r2SCAN+U gives CrO7P2 (#14) an electron effective mass m_n* (density of states) of 1.2 mₑ, a N_c at 300 K of 3.1e+19 cm⁻³, a gap to the next-higher conduction band in the same spin channel of 0.00 eV, an energy of the opposite-spin conduction band minimum above the CBM of 1.93 eV, a hole effective mass of 4.1 mₑ and a hole density-of-states effective mass of 4.5 mₑ.

r2SCAN+rVV10 predicts that C10H6O2N2F6 (#2) has a zz component of the O electric-field-gradient tensor in its principal axis system of -15.0 ×10²¹ V/m², a η of the EFG at O of 0.27, an absolute value of eQV_zz/h at the oxygen nucleus of 9.31 MHz, a highest NQR transition frequency for O of 2.75 MHz, a zz component of the N electric-field-gradient tensor in its principal axis system of -6.29 ×10²¹ V/m² and a η of the EFG at N of 0.43.

r²SCAN gives K2NiP2 (#63) a rigidity modulus of 15.8 GPa, a Young modulus of 39.6 GPa, a negative ratio of transverse to axial strain of 0.26, a calculated density of 2.71 g/cm3, a B of 26.8 GPa and an elastic anisotropy (universal index) of 1.1.

r²SCAN gives AlC2TaTi2 (#194) a CIE L* of 75, a CIELAB a* (+ red, − green) of 0.00, a CIE 1976 b* coordinate of 0.00 and a C* value in CIELAB color space of 0.00.